MgAl2GeN4 in I-42m; DFT (PBEsol); lowest optical phonon at the zone centre (negative if imaginary): 279.4 cm⁻¹; mean electronic relative permittivity: 4.900; long-wavelength refractive index (mean over directions): 2.214; birefringence (extraordinary less ordinary index): 0.052
stannite-type Cu2ZnGeSe4, +3.6% [001]/[100] shear strain; DFT (PBEsol); lowest optical phonon at the zone centre (negative if imaginary): 58.71 cm⁻¹
RbNaMgO2 in C2/c, No. 15, external pressure of 15 GPa; DFT (PBEsol); lowest optical phonon at the zone centre (negative if imaginary): 75.13 cm⁻¹; mean electronic relative permittivity: 3.122; long-wavelength refractive index (mean over directions): 1.767
NiCo2GeSi2 in P4mm; PET-OMat-S (machine-learned potential); lowest optical phonon at the zone centre (negative if imaginary): 42.58 cm⁻¹
Pb3Zn2Te5 in C2/m, No. 12; DFT (PBEsol); lowest optical phonon at the zone centre (negative if imaginary): -58.06 cm⁻¹
Ti3S5Te in P31m, No. 157; r²SCAN+rVV10; lowest optical phonon at the zone centre (negative if imaginary): 100.4 cm⁻¹
Nb4N5 in I4/m, +1.5% uniaxial strain along [100], other dimensions held; r2SCAN meta-GGA; lowest optical phonon at the zone centre (negative if imaginary): 113.8 cm⁻¹
TiCrNiAl in F-43m, No. 216, +1.2% [001] uniaxial strain; DFT (PBEsol); lowest optical phonon at the zone centre (negative if imaginary): 213.6 cm⁻¹
In3GaAsBi3 in R3m, No. 160; DFT (PBEsol) (remark: metallic, and in good metals electrons carry most of the heat; the lattice part leaves out scattering by electrons, so may be too high); lowest optical phonon at the zone centre (negative if imaginary): 20.40 cm⁻¹; mean lattice thermal conductivity at 300 K: 2.231 W/(m K); lattice thermal conductivity across the c axis at 300 K: 2.537 W/(m K); mean lattice thermal conductivity at 300 K with a single isotope of each element: 2.233 W/(m K)
Sr3CuAg2As3 in R32, -1% biaxial strain in the (10-10) plane; r2SCAN meta-GGA; lowest optical phonon at the zone centre (negative if imaginary): 69.86 cm⁻¹
Fe2Co in I4/mmm, at 16 GPa; HSE06 hybrid DFT; lowest optical phonon at the zone centre (negative if imaginary): 278.1 cm⁻¹
BaAgGaGe2 in I-4m2, No. 119; DFT (PBEsol); lowest optical phonon at the zone centre (negative if imaginary): -27.65 cm⁻¹